When Al incorporated on the Y sublattice neighboring Al incorporated on the Y sublattice in cubic yttrium oxide (charge -1, spin 1/2, on the Y site with 6 O at a mean 2.28 Å and the Y site with 6 O at a mean 2.28 Å, about C1 symmetry, nucleus: Y with 6 O at 2.23 to 2.39 Å, 3.76 Å from the atom with the most spin) is calculated with HSE06 hybrid DFT (remark: hardly checked against measurements for such a metal; the orbital term is left out, and may be large; the isotropic part lacks core polarization), the isotropic ⁸⁹Y hyperfine coupling a is -41.6 MHz and the axial ⁸⁹Y hyperfine coupling b (A∥ = a + 2b) is -4.12 MHz.